Calculated properties

Na at the Σ5 (310)[001] symmetric tilt grain boundary in bcc Mo, substituting for Mo 1.2 Å from the boundary plane, one solute atom per 0.78 nm² | DFT (r2SCAN) (remark: this method missed its lab check) | segregation energy from a substitutional site in bulk Mo (negative if bound) -0.53 eV
Ga at the coincidence boundary between Mo (001) and TiN (001), substituting for Mo 3.1 Å from the interface plane, one solute atom per 0.79 nm², matched at 8:9 surface cells, rotated by 45°, TiN strained by -0.7% and -0.7% | DFT (r2SCAN) (remark: not checked against measurements; an idealized interface, with no sites tried inside the TiN) | segregation energy from a substitutional site in bulk Mo (negative if bound) -0.17 eV